First-principles data

Q: What does harmonic transition-state theory on RPBE//rev-vdW-DF2 give for dissociation of adsorbed Si2H6 into 2 adsorbed SiH3 on Mo(110) at a Br precoverage of 3.6 nm⁻² (slab area 1.12 × 10⁻¹⁴ cm² per cell) (remark: an adsorbate has partly split; it may split as it lands; the barrier may be far too high, as the path may not begin at the reactant's lowest pose; only an estimate, as no saddle converged)?
A: The base-10 logarithm of the forward reaction rate constant in s⁻¹ at 200 °C is 8.2, the base-10 logarithm of the forward reaction rate constant in s⁻¹ at 300 °C is 9.0 and the base-10 logarithm of the forward reaction rate constant in s⁻¹ at 400 °C is 9.6.

Task: estimate the RPBE-D3//r2SCAN+rVV10 result for Sn(NMe2)4 adsorbed on Ge(100)-(2×1), with one OH and one H on each dimer, and every OH on the same side of the row (coverage 0.78 per nm², reacted: SnC8H25N4O (with OH from the surface, on Ge)) (remark: not checked against measurements; other products may be lower).
Answer: reactive adsorption energy from the gas (negative if exothermic) -0.99 eV

Task: estimate the HSE06 result for yttrium- and chlorine-doped tetragonal Hf0.5Zr0.5O2 (space group P42/nmc) with Y on 6.25% of the cation sites and Cl on 3.12% of the anion sites (0 GPa, Hf15Zr15Y2O62Cl2 quasirandom supercell, single configuration) (remark: not checked against measurements; the tetragonal cell is distorted, and is tetragonal only on average).
Answer: min(a_pc, b_pc, c_pc) 5.129 angstrom, middle pseudocubic lattice parameter 5.133 angstrom and longest cell edge in the pseudocubic setting 5.286 angstrom

Q: What does HSE06 on r2SCAN geometries give for an O atom (bonded to 2 In and 1 Ga; 2.63 Å from the defect) at an O vacancy holding two H (charge 0; as two H on metals; the missing O was bonded to 3 In and 1 Zn; nearest metals In at 2.1 Å, In at 2.1 Å, Zn at 2.3 Å, In at 2.5 Å and Zn at 2.9 Å) in non-crystalline In–Ga–Zn oxide with [In]:[Ga]:[Zn] = 3:1:1 (remark: such values missed their lab check; a learned potential made the glass; the sign means little, as η is near 1)?
A: The electric quadrupole coupling constant C_Q of the O-17 nucleus is 4.66 MHz.